Simulation summary

Compound  Case  Functional  Remark  Length of the Cl–Zr bond [Å]  Height above the topmost non-hydrogen atom of the adsorbate-free surface [Å]
a-SiO2 (4.1 F/nm²)  Cl atom (bonded to Zr; one of 4 alike) of intact adsorbed ZrCl4, coverage 0.69 per nm²  r2SCAN+rVV10  one small patch, and a learned potential made the glass; the surface is metastable, as it has a lower form  2.32  0.9